Task: estimate the r²SCAN result for TlCrBr3 (C2/c).
Answer: volumetric mass density 5.45 g/cm³, E_hull (compound itself excluded from the hull) 6 meV/atom and atomisation energy per atom 2.91 eV per atom

Q: What does GGA-PBE give for InS2Ta (P-6m2)?
A: The volumetric mass density is 6.95 g/cm³, the E_hull (compound itself excluded from the hull) is -14 meV/atom, the atomisation energy per atom is 5.03 eV per atom and the electronic DOS g(EF) is 0.37 per eV per atom.

Task: estimate the r²SCAN+U result for KCoF4 (C2/m).
Answer: volumetric mass density 3.13 g/cm³

Task: estimate the r²SCAN result for RbTaB2O6 (Cmcm).
Answer: volumetric mass density 4.38 g/cm³, E_hull (compound itself excluded from the hull) 67 meV/atom and atomisation energy per atom 6.53 eV per atom

Task: estimate the r²SCAN+rVV10 result for H30Si14C6O25 (P321).
Answer: volumetric mass density 1.59 g/cm³, E_hull (compound itself excluded from the hull) 22 meV/atom and atomisation energy per atom 5.01 eV per atom

Task: estimate the r²SCAN+rVV10 result for Ba2NaTe3 (C2/m).
Answer: volumetric mass density 4.53 g/cm³, E_hull (compound itself excluded from the hull) 162 meV/atom and atomisation energy per atom 3.71 eV per atom

Task: estimate the r²SCAN result for HgIr (P4/mmm).
Answer: volumetric mass density 19.22 g/cm³, E_hull (compound itself excluded from the hull) 638 meV/atom, atomisation energy per atom 3.15 eV per atom and electronic DOS g(EF) 1.15 per eV per atom

Task: estimate the r²SCAN result for AuLi3S2 (P4_2/mcm).
Answer: volumetric mass density 4.47 g/cm³, E_hull (compound itself excluded from the hull) 19 meV/atom and atomisation energy per atom 3.50 eV per atom